First-principles data

compound	space group	case	theory	result
MgHgZn2TeSe3	P1	-	hybrid DFT (HSE06)	volume 26.9 Å3/atom
hexagonal BaFeO3	-	La_{Ba} center (site 2 of 2), 1 of 6 replaced	DFT (PBEsol)	density of electronic states g(E) within roughly 0.4 eV on either side of the Fermi level 0.291 states/eV per atom; spin polarisation in the vicinity of the Fermi level -75.78 %; net spin magnetization integrated over the cell 19 Bohr magnetons; largest on-site spin moment 3.362 Bohr magnetons
Nb3SiN	Cmcm	-	optB88-vdW	density of electronic states g(E) within roughly 0.2 eV on either side of the Fermi level 0.448 states/eV per atom
K2SiAs2	Ibam	neutral Si vacancy, 30-atom cell, from the pure elements	DFT (r2SCAN)	ΔEf 2.99 eV
TiGeTe4	Cmc2_1	-	HSE06+D3(BJ)	calculated lowest direct band-gap energy E_dir 0.855 eV; hole effective mass (harmonic mean over directions) 0.470 m₀
Tl2ZrF6	P-3m1	(10-10)-oriented surface, 10.5 Å thick	AM05	surface formation energy 0.10 J/m^2
Y2Sc2CSn2	I4/mmm	-	DFT (PBEsol)	lowest optical phonon frequency at Γ (imaginary shown as negative) 87.39 cm-1
ZrNb3Fe8	R3m	-	DFT (r2SCAN)	unit-cell parameter a 4.912 angstrom; c-axis length 24.09 angstrom
TaCrGe	P-62m	(10-10)-oriented surface, 5.8 Å thick	DFT (r2SCAN)	work function 4.36 eV
CoPt2Ni3	P-3m1	(10-10)-oriented surface, 4.6 Å thick	DFT-LDA	density of electronic states g(E) within roughly 0.2 eV on either side of the Fermi level 1.800 states/eV per atom; spin polarisation in the vicinity of the Fermi level -69.80 %; largest on-site spin moment 1.975 Bohr magnetons
PrRu2P2	I4/mmm	Y substituting for Pr, 1 in 5	DFT (PBEsol)	substitution energy -0.16 eV
ScPt2Si2	P4/nmm	Sn_{Si} center (4-fold site), 1 of 16 replaced	hybrid DFT (HSE06)	density of electronic states g(E) within roughly 0.4 eV on either side of the Fermi level 0.332 states/eV per atom
LaPt2Ge	Cmcm	-	hybrid DFT (HSE06)	density of electronic states g(E) within roughly 0.2 eV on either side of the Fermi level 0.522 states/eV per atom
YScCSe	R3m	(11-20)-oriented surface, 5.4 Å thick	DFT (r2SCAN)	CBM depth below vacuum 2.77 eV
Y2GaGe2	C2/m	-	DFT (r2SCAN)	elastic Debye temperature θD 331.2 K
RhAl2	P-62m	(10-10)-oriented surface, 12.3 Å thick	optB88-vdW	density of electronic states g(E) within roughly 0.2 eV on either side of the Fermi level 0.444 states/eV per atom